DFT results

- short-circuited Mo(110)/wurtzite Al0.67Sc0.33N(0001)/Mo(110) capacitor, 8 cation planes thick, ordered alloy with zigzag chains of the rarer cation, bcc Mo strained to fit the film, abrupt single-domain model, with 1/3 N removed and 1/3 O added for each outermost cation at its top interface, polarized away from the top interface, planes counted from the interface that the polarization points away from: r²SCAN+rVV10 (remark: not checked against measurements) polar cation–anion off-centring along the film normal in cation layer 2 0.52 Å, polar cation–anion off-centring along the film normal in cation layer 3 0.52 Å, polar cation–anion off-centring along the film normal in cation layer 4 0.52 Å, polar cation–anion off-centring along the film normal in cation layer 5 0.52 Å, polar cation–anion off-centring along the film normal in cation layer 6 0.52 Å, polar cation–anion off-centring along the film normal in cation layer 7 0.51 Å
- short-circuited TiC(111)/HfO2(001)/TiC(111) capacitor with a polar Pca2_1 film and C-terminated electrodes, 8 cation planes thick, rock-salt TiC strained to fit the film, single domain, polarization counted from cubic fluorite, planes counted from the interface that the polarization points away from: r²SCAN+rVV10 (remark: not checked against measurements; an electrode reconstructed; an interface reacted) polar cation–anion off-centring along the film normal in cation layer 2 0.32 Å, polar cation–anion off-centring along the film normal in cation layer 3 0.35 Å, polar cation–anion off-centring along the film normal in cation layer 4 0.34 Å, polar cation–anion off-centring along the film normal in cation layer 5 0.35 Å, polar cation–anion off-centring along the film normal in cation layer 6 0.35 Å, polar cation–anion off-centring along the film normal in cation layer 7 0.35 Å
- RuAl(110)/FE-Hf0.5Zr0.5O2(001) (Pca2_1)/RuAl(110) junction at zero bias (short circuit), 8 cation planes thick, ordered alloy, CsCl-type RuAl strained to fit the film, abrupt single-domain model, polarization counted from cubic fluorite, with 1/2 O removed for each outermost cation at its top interface, polarized toward the top interface, planes counted from the interface that the polarization points away from: r²SCAN+rVV10 (remark: not checked against measurements) polar cation–anion off-centring along the film normal in cation layer 2 0.28 Å, polar cation–anion off-centring along the film normal in cation layer 3 0.29 Å, polar cation–anion off-centring along the film normal in cation layer 4 0.29 Å, polar cation–anion off-centring along the film normal in cation layer 5 0.30 Å, polar cation–anion off-centring along the film normal in cation layer 6 0.30 Å, polar cation–anion off-centring along the film normal in cation layer 7 0.29 Å
- shorted FeCAP made of (001)-oriented Pca21 Hf0.5Zr0.5O2 and W(110) electrodes, 8 cation planes, ordered alloy, bcc W strained to fit the film, single-domain abrupt model, P vs cubic fluorite, P↑ (bottom to top), one added H atom between cation planes 7 and 8 from the bottom, one per 79 Å², zero net charge, planes counted from the interface that P points away from: r²SCAN+rVV10 (remark: not checked against measurements) polar cation–anion off-centring along the film normal in cation layer 2 0.28 Å, polar cation–anion off-centring along the film normal in cation layer 3 0.29 Å, polar cation–anion off-centring along the film normal in cation layer 4 0.30 Å, polar cation–anion off-centring along the film normal in cation layer 5 0.30 Å, polar cation–anion off-centring along the film normal in cation layer 6 0.30 Å, polar cation–anion off-centring along the film normal in cation layer 7 0.32 Å
- shorted capacitor of polar (Pca21) Hf0.5Zr0.5O2 (001) on Ti-ended TiN(111) and under Pd(111), 8 cation planes thick, ordered alloy, rock-salt TiN and fcc Pd strained to fit the film, abrupt single-domain model, polarization counted from cubic fluorite, polarized toward the top interface, planes counted from the interface that the polarization points away from: r²SCAN+rVV10 (remark: not checked against measurements; the top electrode is strained by up to 5.4%) polar cation–anion off-centring along the film normal in cation layer 2 0.36 Å, polar cation–anion off-centring along the film normal in cation layer 3 0.37 Å, polar cation–anion off-centring along the film normal in cation layer 4 0.38 Å, polar cation–anion off-centring along the film normal in cation layer 5 0.38 Å, polar cation–anion off-centring along the film normal in cation layer 6 0.40 Å, polar cation–anion off-centring along the film normal in cation layer 7 0.42 Å